formula & symmetry & case & functional & electron deformation potential [eV] \\
\hline
Cs2Ni3S4 & Fmmm & temperature: 600, bands: hse06, carriers: electrons, doping: 21 & strained cells' levels (r²SCAN, without spin-orbit coupling) & 0.3 \\